Simulation summary

Task: estimate the GGA-PBEsol result for Ba2CrNbS4O2 in I4/mmm, No. 139 (remark: not the ground state; doubtful: the cell and its end members may not have kept one structure).
Answer: mixing energy relative to Ba2CrNbO6 and Ba2CrNbS6 in the Fm-3m structure 50.36 meV/atom

Q: What does LAK give for Ba2CrNbSO5 in I4mm (remark: not the ground state; doubtful: it includes the strain energy of another functional's geometry)?
A: The mixing energy relative to Ba2CrNbO6 and Ba2CrNbS6 in the Fm-3m structure is 135.4 meV/atom.